When Mg3Zn2O5 (C2/m, no. 12) ([001] axis strained uniaxially by +1.5%) is calculated with DFT (PBE) (remark: doubtful), the harmonic mean of the directional hole effective masses is 0.982 m_0.